| compound | space group | case | method | electronic DOS in a window of about ±0.2 eV centered on the Fermi energy [states/eV per atom] |
|---|---|---|---|---|
| monoclinic Cu2SnO4 | C2/m | lattice fixed to that of Cd2SnO4 | r²SCAN | 0.819 |
| monoclinic RhAg2Cu2Al5 | Cm | - | HSE03 | 0.235 |